DFT results

NaInO2 in R-3m, for T = 600 K by r2SCAN -> phonon frequency below which 50% of the heat is carried 98 cm⁻¹, phonon frequency below which 90% of the heat is carried 200 cm⁻¹
Sb2AsS2 in C2/m by r2SCAN+rVV10 and r2SCAN -> vibrational frequency with the highest IR intensity 109 cm⁻¹, IR intensity of the most intense mode 986 km/mol, infrared intensity sum 2868 km/mol, highest longitudinal-optic (LO) polar mode frequency 343 cm⁻¹
RhSnTe in P2_1/c, p-type conduction by r2SCAN with spin–orbit coupling (remark: The undoped crystal's own electrons and holes change the coefficient by 10 μV/K or more up to 10¹⁸ per cm³ at 300 K, up to 10¹⁹ at 600 K and up to 10²⁰ at 900 K, and the second set's often at heavier doping and lower temperature too. Those values hang on the gap, and on giving electrons and holes the same relaxation time. r2SCAN usually makes a gap too narrow. HSE06 gives these bands a gap of 0.49 eV) -> Seebeck coefficient (1e+18 cm⁻³ doping, 600 K) 74 uV/K, Seebeck coefficient (1e+19 cm⁻³ doping, 600 K) 275 uV/K, Seebeck coefficient (1e+20 cm⁻³ doping, 600 K) 218 uV/K, Seebeck coefficient (1e+21 cm⁻³ doping, 600 K) 92 uV/K
Ba2Lu2O5 in Ima2, electrons in the conduction band by HSE06 with spin–orbit coupling -> Seebeck coefficient (1e+18 cm⁻³ doping, 900 K) -554 uV/K, Seebeck coefficient (1e+19 cm⁻³ doping, 900 K) -357 uV/K, Seebeck coefficient (1e+20 cm⁻³ doping, 900 K) -173 uV/K
scheelite SrWO4 in I41/a, holes by r2SCAN with spin–orbit coupling -> Seebeck coefficient (1e+18 cm⁻³ doping, 900 K) 856 uV/K, Seebeck coefficient (1e+19 cm⁻³ doping, 900 K) 658 uV/K, Seebeck coefficient (1e+20 cm⁻³ doping, 900 K) 460 uV/K, Seebeck coefficient (1e+21 cm⁻³ doping, 900 K) 264 uV/K
Sc2GeTe4 in C2/m, at 300 K by r2SCAN+rVV10 -> cubic force at classical thermal amplitudes (% of harmonic) 22, Γ_4ph as a percentage of Γ_total for heat-carrying phonons 13, coherence contribution to lattice thermal conductivity in percent 14
CaMgGe2O6 in C2/c, at 300 K by r2SCAN -> lattice contribution to the thermal conductivity along a within one grain of size 100 nm 2.9 W/(m K), κ_L ∥ b (within one 100 nm grain) 2.4 W/(m K), κ_L along c in a single 100 nm grain 4.1 W/(m K)
MgGeO3 in P2_1/m, electrons in the conduction band by HSE06 with spin–orbit coupling -> maximum power factor divided by relaxation time at room temperature 2.6 ×10¹⁰ W/(m K² s), maximum power factor divided by relaxation time at 600 K 7.3 ×10¹⁰ W/(m K² s), maximum power factor divided by relaxation time at 900 K 13 ×10¹⁰ W/(m K² s)